* Bi3 Ni1 O6 (P1, triclinic): r2SCAN+U+rVV10 volume 14.8 Å³/atom